Simulation summary

| Crystal | System | Functional | Remark | Result |
|---|---|---|---|---|
| He–Ta pair (neutral atoms, isolated) | lowest-energy state found, with respect to the isolated atoms | scalar-relativistic CCSD(T) | not checked against measurements | V(r = 0.1 Å) 9051.2 eV; V(r = 0.125 Å) 6194.7 eV; V(r = 0.15 Å) 4436.0 eV; V(r = 0.2 Å) 2462.0 eV; V(r = 0.25 Å) 1488.6 eV; V(r = 0.3 Å) 967.7 eV |
| Fe–Tc pair (neutral atoms, isolated) | lowest-energy state found, with respect to the isolated atoms | scalar-relativistic r2SCAN | not checked against measurements; r2SCAN's free Tc atom has a configuration that isn't the lowest in CCSD(T) | V(r = 0.9 Å) 168.6 eV; V(r = 1 Å) 98.27 eV; V(r = 1.1 Å) 56.92 eV; V(r = 1.2 Å) 32.04 eV; V(r = 1.3 Å) 17.23 eV; V(r = 1.4 Å) 8.599 eV |
| Xe–W pair (neutral atoms, isolated) | lowest-energy state found, with respect to the isolated atoms | scalar-relativistic PBE0 | not checked against measurements; lacks spin-orbit coupling, which matters here | V(r = 3.25 Å) 0.026 eV |
| an isolated pair of neutral Cd and Hg atoms | lowest electronic state found, relative to the separate atoms | scalar-relativistic PBE0 | not checked against measurements | V(r = 1.5 Å) 41.23 eV; V(r = 1.6 Å) 27.32 eV; V(r = 1.8 Å) 12.03 eV; V(r = 2 Å) 5.326 eV; V(r = 2.2 Å) 2.356 eV; V(r = 2.4 Å) 1.026 eV |
| B–Sr pair (neutral atoms, isolated) | lowest-energy state found, with respect to the isolated atoms | scalar-relativistic CCSD(T) | not checked against measurements | V(r = 0.9 Å) 69.49 eV; V(r = 1 Å) 44.67 eV; V(r = 1.1 Å) 29.08 eV; V(r = 1.2 Å) 19.40 eV; V(r = 1.3 Å) 13.35 eV; V(r = 1.4 Å) 9.484 eV |
| Kr–Bi pair (neutral atoms, isolated) | lowest-energy state found, with respect to the isolated atoms | scalar-relativistic Hartree-Fock | not checked against measurements; lacks spin-orbit coupling, which matters here | V(r = 3 Å) 0.884 eV; V(r = 3.25 Å) 0.469 eV; V(r = 3.5 Å) 0.247 eV; V(r = 3.75 Å) 0.130 eV |
| H–Ge pair (neutral atoms, isolated) | lowest-energy state found, with respect to the isolated atoms | scalar-relativistic MP2 | not checked against measurements | V(r = 1.2 Å) -0.889 eV; V(r = 1.3 Å) -1.881 eV |
| Ca–Kr pair (neutral atoms, isolated) | lowest-energy state found, with respect to the isolated atoms | scalar-relativistic PBE0 | not checked against measurements | V(r = 1.2 Å) 68.13 eV; V(r = 1.3 Å) 48.55 eV; V(r = 1.4 Å) 34.63 eV; V(r = 1.5 Å) 24.83 eV; V(r = 1.6 Å) 17.82 eV; V(r = 1.8 Å) 9.136 eV |
| V–Y pair (neutral atoms, isolated) | lowest-energy state found, with respect to the isolated atoms | scalar-relativistic MP2 | not checked against measurements | V(r = 0.35 Å) 4214.7 eV; V(r = 0.4 Å) 2895.1 eV; V(r = 0.45 Å) 2066.2 eV; V(r = 0.5 Å) 1519.5 eV; V(r = 0.6 Å) 867.2 eV; V(r = 0.7 Å) 516.6 eV |
| P–Ir pair (neutral atoms, isolated) | lowest-energy state found, with respect to the isolated atoms | scalar-relativistic MP2 | not checked against measurements; lacks spin-orbit coupling, which matters here | V(r = 0.9 Å) 198.7 eV; V(r = 1 Å) 121.5 eV; V(r = 1.1 Å) 73.68 eV; V(r = 1.2 Å) 43.41 eV; V(r = 1.3 Å) 24.19 eV; V(r = 1.4 Å) 12.03 eV |
| Ar–Br pair (neutral atoms, isolated) | lowest-energy state found, with respect to the isolated atoms | scalar-relativistic r2SCAN | not checked against measurements | V(r = 1.8 Å) 6.673 eV; V(r = 2 Å) 3.241 eV; V(r = 2.2 Å) 1.500 eV; V(r = 2.4 Å) 0.649 eV; V(r = 2.6 Å) 0.251 eV; V(r = 2.8 Å) 0.073 eV |
| As–Ba pair (neutral atoms, isolated) | lowest-energy state found, with respect to the isolated atoms | scalar-relativistic ωB97M-V | not checked against measurements | V(r = 0.3 Å) 10709.5 eV; V(r = 0.35 Å) 7279.5 eV; V(r = 0.4 Å) 5035.6 eV; V(r = 0.45 Å) 3546.7 eV; V(r = 0.5 Å) 2586.7 eV; V(r = 0.6 Å) 1476.8 eV |
| Kr–Cd pair (neutral atoms, isolated) | lowest-energy state found, with respect to the isolated atoms | scalar-relativistic LDA | not checked against measurements | V(r = 0.7 Å) 858.3 eV; V(r = 0.8 Å) 526.2 eV; V(r = 0.9 Å) 322.1 eV; V(r = 1 Å) 200.9 eV; V(r = 1.1 Å) 128.9 eV; V(r = 1.2 Å) 84.96 eV |
| an isolated pair of neutral B and Sn atoms | lowest electronic state found, relative to the separate atoms | scalar-relativistic PBE0 | not checked against measurements | V(r = 0.9 Å) 72.13 eV; V(r = 1 Å) 46.77 eV; V(r = 1.1 Å) 30.66 eV; V(r = 1.2 Å) 19.93 eV; V(r = 1.3 Å) 12.55 eV; V(r = 1.4 Å) 7.428 eV |
| Ti–Zn pair (neutral atoms, isolated) | lowest-energy state found, with respect to the isolated atoms | scalar-relativistic PBE0 | not checked against measurements | V(r = 1.1 Å) 55.55 eV; V(r = 1.2 Å) 36.46 eV; V(r = 1.3 Å) 24.46 eV; V(r = 1.4 Å) 16.64 eV; V(r = 1.5 Å) 11.38 eV; V(r = 1.6 Å) 7.805 eV |
| Mg–Zn pair (neutral atoms, isolated) | lowest-energy state found, with respect to the isolated atoms | scalar-relativistic PBE0 | not checked against measurements | V(r = 1.1 Å) 38.57 eV; V(r = 1.2 Å) 26.30 eV; V(r = 1.3 Å) 18.58 eV; V(r = 1.4 Å) 13.50 eV; V(r = 1.5 Å) 9.999 eV; V(r = 1.6 Å) 7.517 eV |